DFT results

We ran ωB97M-V//r2SCAN+rVV10 with a CCSD(T) cluster correction on the reaction O-GaEt2* + NH3 → O-GaEt(NH2)* + C2H6 (co-reactant's ligand exchange; following O-H* + GaEt3 → O-GaEt2* + C2H6; the grafted Ga is bonded to one O and one OH of the surface) on α-cristobalite SiO2(101) with 4.9 single silanols per nm² (1.63 nm² cell) (remark: r2SCAN+rVV10 missed its lab check on barriers) and found that its activation energy from the adsorbed state is 1.40 eV, its saddle-point energy relative to the separated reactants is 0.41 eV and its reverse barrier height with respect to the products in their adsorbed state is 1.05 eV. When the etch step (*Si)GeH2(OH) → *SiH + GeH(OH)(g) (GeH(OH) leaving) on Si(111), with one H on each top Si atom (1.15 nm² cell) is calculated with r2SCAN+rVV10 (remark: this method missed its lab check on barriers), the kinetic barrier is 1.47 eV, the energy barrier for the back reaction from the adsorbed product complex is 0.37 eV and the overall activation energy (maximum energy rise from any state to any later state, desorption included) is 1.49 eV.